We ran PBEsol ΔSCF on HSE06 geometries on a Si atom (bonded to 1 O at 1.66 Å, 1 N at 1.70 Å and 2 Si at 2.33 to 2.42 Å; bonded to the added N; 1.1 Å into the Si from the interface) at a regular Si-Si bond with added N (charge -1; 1.0 Å into the Si from the interface) in a stack of nitrided SiO2/Si(001) (remark: atoms' shifts narrowly missed their lab check; one small model of the interface; the frozen core made Si's shifts 12% too large in test molecules) and found that its Si 2p core-level shift relative to the mean binding energy inside defect-free Si is 0.83 eV, its ΔE_init(Si 2p) relative to the mean binding energy inside the defect-free Si is 0.25 eV and its final-state component of the Si 2p CLS (vs. defect-free Si interior average) is 0.58 eV.
When an O atom (bonded to 1 In, 1 Ga and 1 Zn; to 2 In, 1 Ga and 1 Zn without the defect; 3.61 Å from the defect) at an O vacancy (charge +2; the missing O was bonded to 2 In and 1 Zn; nearest metals Zn at 2.2 Å, In at 2.3 Å, In at 2.4 Å, Zn at 2.7 Å and In at 3.0 Å) in amorphous In-Ga-Zn-O (In:Ga:Zn = 3:1:2) is calculated with r2SCAN meta-GGA (remark: not checked against measurements; a learned potential made the glass; includes a lasting rearrangement of the glass; without the cell's charged background, about 0.2 eV higher per unit of positive charge; with the core hole its sign may differ), the O 1s binding energy shift in the initial-state approximation, relative to the O mean in the pristine film is 0.23 eV and the ΔEB(O 1s, initial state) with respect to the same site in the defect-free cell is -0.13 eV.
When those unreacted O-H bonds that were held in place (1 per cell) around the step N-H* + MoO2Cl2 → N-MoO2Cl* + HCl on amine-functionalized monoclinic HfO2(001) (3.8 bridging NH2 per nm², 3.8 bridging OH per nm²) (1.1 nm² cell) is calculated with finite-field PBEsol (remark: not checked against measurements; the product may have lower forms; each bond is taken as a local mode), the integrated molar absorption coefficient summed over their IR stretching bands (after the step, field normal to the surface) is 2 km/mol.
When a single H adatom on bare NiSi(010), in the setting Pnma, whose b is the shortest axis is calculated with transition-state theory on RPBE with r²SCAN+rVV10's prefactor (remark: the same calculation in r2SCAN+rVV10 missed its lab check on barriers; probably depends on the cell's size; the thin slab distorts; the surface is metastable, as it has a lower form), the single-path hopping rate in the second most favourable direction at 25 °C is 27 s⁻¹, the single-path hopping rate in the second most favourable direction at 100 °C is 6100 s⁻¹, the single-path hopping rate in the second most favourable direction at 250 °C is 3e+06 s⁻¹ and the single-path hopping rate in the second most favourable direction at 400 °C is 9.4e+07 s⁻¹.
When CH3C(CH3)NCCH3* on Al/Cu-terminated θ-CuAl2(101) is calculated with rev-vdW-DF2, the shortest adsorbate-to-substrate C–Al bond distance is 1.99 Å, the shortest adsorbate-to-substrate C–Cu bond distance is 2.08 Å, the shortest adsorbate-to-substrate N–Al bond distance is 2.01 Å, the longest C–C bond in the adsorbed species is 1.52 Å and the largest C-N bond length inside the adsorbate is 1.45 Å.
We ran rev-vdW-DF2 on cod adsorbed on Al/Cu-terminated η2-CuAl(001) (axes b < c < a) (cod: 1,5-cyclooctadiene) and found that its shortest adsorbate-to-substrate C–Al bond distance is 2.04 Å and its longest C–C bond in the adsorbed species is 1.55 Å.
We ran ωB97M-V/SMD//B3LYP-D4 with no outer waters on the aqueous conversion of [Zr(C5H8NO4)(OH)3(H2O)] (distorted octahedral, singlet, ligand bound by 2 carboxyl O, protonated at amine N) to [Zr(C5H7NO4)(OH)2(H2O)] (octahedral, singlet, ligand bound by 1 amine N and 2 carboxyl O) (balanced by liquid water; ligand, in any protonation state: L-glutamate) (remark: not checked against measurements) and found that its standard Gibbs energy change (ΔG°, 25 °C) is 0.2 kJ mol⁻¹.
When gaseous Sc(NH2)(OEt)2 (name: amidodiethoxoscandium) is calculated with G0W0@ωB97X-D3(BJ)//ωB97X-D3(BJ) (remark: not checked against measurements), the ionisation energy of occupied level 7, counted from the highest, degenerate levels grouped is 14.1 eV, the ionisation energy of occupied level 8, counted from the highest, degenerate levels grouped is 15.2 eV, the ionisation energy of occupied level 9, counted from the highest, degenerate levels grouped is 15.3 eV, the ionisation energy of occupied level 10, counted from the highest, degenerate levels grouped is 15.6 eV, the ionisation energy of occupied level 11, counted from the highest, degenerate levels grouped is 15.8 eV and the ionisation energy of occupied level 12, counted from the highest, degenerate levels grouped is 19.9 eV.
When gaseous MgCp(SH) (name: (cyclopentadienyl)(sulfanyl)magnesium) is calculated with G0W0@ωB97X-D3(BJ)//ωB97X-D3(BJ) (remark: not checked against measurements), the ionisation energy of occupied level 2, counted from the highest, degenerate levels grouped is 9.2 eV, the ionisation energy of occupied level 3, counted from the highest, degenerate levels grouped is 9.4 eV, the ionisation energy of occupied level 4, counted from the highest, degenerate levels grouped is 10.2 eV, the ionisation energy of occupied level 5, counted from the highest, degenerate levels grouped is 13.2 eV, the ionisation energy of occupied level 6, counted from the highest, degenerate levels grouped is 13.4 eV and the ionisation energy of occupied level 7, counted from the highest, degenerate levels grouped is 13.9 eV.
When a pair made of an Au substitutional and an interstitial Fe atom in diamond cubic Si (charge -1, spin 2, about Cs symmetry, nucleus: Si with 4 Si at 2.34 to 2.41 Å and 1 Fe at 2.57 Å, 2.57 Å from the atom with the most spin) is calculated with r²SCAN on HSE06 geometries (remark: the ground state is unsure), the spin-up minus spin-down electron count in the atom's Voronoi cell is 0.038 electrons.
We ran HSE06 hybrid DFT on a pair made of a Se-for-P substitution and a missing P atom in zinc-blende InP in #216 (charge +1, spin 1/2, about C1 symmetry, nucleus: In with 3 P at 2.56 to 2.62 Å and 1 In at 3.29 Å, 4.1 Å from the atom with the most spin) (remark: this charge is never the stable one; the isotropic part lacks core polarization) and found that its A_iso(¹¹⁵In) is 1483 MHz and its b(¹¹⁵In) (A∥ = a + 2b) is 55.1 MHz.
When Si2H6(a) → SiH3SiH2(a) + H(a) on the Ir(211) surface with a preadsorbed fluorine density of 12.8 atoms/nm² (1.09 nm² cell) is calculated with harmonic transition-state theory on r²SCAN+rVV10//rev-vdW-DF2 (remark: the same calculation in rev-vdW-DF2 missed its lab check on clean surfaces' barriers; the layer rearranges into a higher form than its reference, and a lower one may exist; an adsorbate has partly split; an adsorbed state may be short-lived; the barrier may be too low, as DFT didn't follow the whole path; an earlier saddle may be higher), the log10 of the reverse rate coefficient in s⁻¹ per surface site at 300 °C, for unit coverages of the reacting species is -3.2.
When a vacant Si site near the interface of SiO2 on 4H-SiC(1-100) (2.8 Å into the 4H-SiC from interface 1, at a site bonded to 4 C) is calculated with HSE06 hybrid DFT (remark: one site in one model; this method missed its lab check), the isotropic C-13 hyperfine parameter of the atom with the largest spin population, charge -1 is 43.8 MHz.
We ran HSE06 ΔSCF on r²SCAN geometries on an O atom (of a hydroxyl; neighbours In at 2.19 Å (which has 6 O), In at 2.20 Å (4 O); H at 0.992 Å; 0.99 Å from the defect) at interstitial H (charge -1; as a hydroxyl; nearest metals In at 2.7 Å, In at 2.8 Å, In at 2.8 Å, In at 3.0 Å and In at 3.0 Å) in amorphous In-Ga-Zn oxide (In:Ga:Zn = 10:1:1) (remark: a learned potential made the glass; metals trap two of the electrons, and in HSE06 such forms are almost never as stable as charge +1; includes a lasting rearrangement of the glass; without the cell's charged background, about 0.2 eV higher per unit of positive charge) and found that its O 1s binding energy relative to the average for oxygen in the defect-free film is 0.49 eV.
When the reaction NH3(g) → N(surface) + 3/2 H2(g) on N adsorbed on clean W(110), coverage 14.2 nm⁻² (0.85 nm² cell) is calculated with RPBE//r²SCAN+rVV10 (remark: r2SCAN+rVV10 missed its lab check; a rebuilt layer, which a real surface needn't reach), the mean energy of reaction for building up this coverage from zero is -0.12 eV.
We ran binary-encounter-Bethe (BEB) theory on G0W0 levels//ωB97X-D3(BJ) on gaseous OiPr (name: isopropoxyl radical) (remark: not checked against measurements) and found that its total EI cross section (100 eV) is 9.82 Å², its total EI cross section (200 eV) is 7.98 Å², its total EI cross section (500 eV) is 4.76 Å² and its total EI cross section (1000 eV) is 2.91 Å².
We ran rev-vdW-DF2 on Cl loss from adsorbed Al(CH3)2Cl to give Al(CH3)2* and Cl* on the Al/Rh termination of RhAl(110) after preadsorption of 11.9 F atoms nm⁻² (1.01 nm² cell) (remark: this method missed its lab check on clean surfaces' barriers; the layer has a lower arrangement that the search missed; the surface itself rearranges; may include a further rebuilding of the surface; it binds differently on the clean surface) and found that its ΔETS relative to the clean surface (gas-phase reference for both) is 0.04 eV.
We ran PBEsol on rescaled r²SCAN geometries on a suspended 1.2 nm diameter [100]-oriented nanowire of TaP in #109 (24 atoms per repeat, as Ta12P12, 300 K, current along the wire) (remark: not checked against measurements; functionals differ widely on its moments; another spin state competes) and found that its ballistic conductance at E − EF = -0.2 eV is 4.03 G₀.
When a pair made of a C-for-O substitution and a Ge-for-Zr substitution in baddeleyite (ZrO2) (charge +2, at a 3-fold site of O, C1 symmetry, local vibrational mode: the highest of 2, mainly a stretch of O-C) is calculated with PBEsol at r²SCAN's lattice (remark: its lab check passed, but had no case like this), the ν_harm is 1415 cm^-1.
When a free-standing brookite TiO2 nanosheet with (111) faces and 4 cation layers (indexed on a 9.2 × 5.4 × 5.1 Å cell, with 4 HF taken up on each face per 74 Å² cell) is calculated with r²SCAN+rVV10 (remark: not checked against measurements), the mean nearest-neighbor cation–anion distance in cation layer 1 from the surface (two-face average) is 1.917 Å and the mean nearest-neighbor cation–anion distance in cation layer 2 from the surface (two-face average) is 1.943 Å.
When a pair made of a Mg-for-B substitution and a N-on-B antisite defect in hexagonal BN (at the measured lattice, charge +2, spin 1/2, about C1 symmetry, nucleus: N with 3 N at 1.27 to 1.36 Å, part of the defect, 4.04 Å from the atom with the most spin) is calculated with HSE06 hybrid DFT, the isotropic ¹⁴N hfcc is -0.37 MHz, the axial part b of the ¹⁴N hyperfine interaction (A∥ = a_iso + 2b) is -0.41 MHz, the ¹⁴N NQCC is 0.91 MHz, the η is 0.28, the spin-up minus spin-down electron count in the atom's Voronoi cell is -0.004 electrons and the PAW-sphere p spin population of the atom is -0.003 electrons.
When Li diffusion along the Σ5(210)[001] STGB in fcc Rh is calculated with DFT (PBEsol) (remark: the same calculation in r2SCAN missed its lab check), the energy difference between substitutional Li and the most stable state of Li there is 0.12 eV, the energy of substitutional Li paired with an Rh-site vacancy, relative to the lowest-energy Li state there is 0.97 eV and the interstitial or interstitialcy Li defect energy, with the most stable Li state there as zero is 0.00 eV.
When a surface Ta atom (bonded to 10 Ta, and to C and O of the adsorbate; level with the adsorbate-free surface's top heavy atom; one of 4 alike) beside the adsorbed product of the step Ru(dmbd)(CO)3 → Ru(dmbd)(CO)2* + CO* (dmbd = 2,3-dimethylbutadiene) on bare Ta(110) (coverage 0.81 per nm²) is calculated with r²SCAN ΔSCF on r²SCAN+rVV10 geometries (remark: its lab check passed, but had no case like this; the product may have lower forms), the EB(Ta 4f7/2) (EF = 0, calibrated to one experimental line) is 22.24 eV, the Ta 4f7/2 CLS relative to the substrate component is 0.67 eV, the Ta 4f7/2 BE shift from the substrate line (initial-state part only) is 0.72 eV and the Ta 4f7/2 final-state shift vs. the substrate line is -0.05 eV.
When an Y-for-In substitution in ZnInGaO4 in #160 (ordered model, neutral, 1e20 defects/cm³) is calculated with HSE06 (partly with r²SCAN force constants) + T-matrix and Boltzmann transport (remark: the same calculation in r2SCAN missed its lab check; the real, disordered material conducts heat much less well), the κL ∥ c at room temperature is 17.5 W/(m·K).